DFT results

Crystal	Space group	Case	Functional	Result
rhombohedral Zn2SnGeO6	R3, #146	+0.75% biaxial strain in the (10-10) plane	GGA-PBEsol	cell length c 13.68 Å; volumetric mass density 6.611 g/cm3; mean nearest-neighbor separation 1.949 Å; distance from tin to the closest atom in its first coordination shell 2.035 Å; d_max from Sn to its first coordination shell 2.131 Å; ε_⊥ (normal to the (10-10) plane) -0.602 %
monoclinic GeSiS2Se2	C2, #5	C2 order with 50% unlike pairs	r²SCAN	formation energy -0.49 eV/atom